Calculated properties

r2SCAN predicts that LiCo(CO3)2 in P-31c has a theoretical E_g (direct) of 2.11 eV.
r2SCAN predicts that BiBO3 in R3m has a volumetric mass density of 7.20 g/cm³, an energy relative to competing phases of 44 meV atom⁻¹ and an E_coh of 5.31 eV/atom.
r2SCAN+U predicts that VW3O6 in Pc has a magnetic moment per atom of 0.00 μB per atom.
r2SCAN gives Mn3Cr2O8 in P1 an atomic volume of 9.8 Å³ per atom.
HSE06 predicts that rocksalt RbBr in Fm-3m has a theoretical E_g (direct) of 5.53 eV. As measured, it has a band gap of 7.4 eV (rocksalt).
r2SCAN+U gives LiGaCrVO7 in P1 a volumetric mass density of 3.83 g/cm³.
r2SCAN gives FeTiMoSe4 in Cm a theoretical electronic band gap of 0.00 eV.
r2SCAN+U predicts that K2Al2V2O9 in P-3m1 has an atomic volume of 15.9 Å³ per atom.
r2SCAN predicts that VCrH4 in I4_1/amd has a site magnetic moment (max.) of 2.20 μ_B, a μ_0M_s of 0.00 T and a magnitude of the spin polarisation P at the Fermi energy of 0.0 %.
r2SCAN+rVV10 predicts that ScAlCO in R-3m has a magnetic moment per atom of 0.00 μB per atom.
r2SCAN+rVV10 gives W4Si8N16Se3 in Pc an enthalpy of formation of -1.04 eV/atom.
r2SCAN+U gives Mo7O(P2O7)6 in Amm2 a volumetric mass density of 3.38 g/cm³ and an energy relative to competing phases of 51 meV atom⁻¹.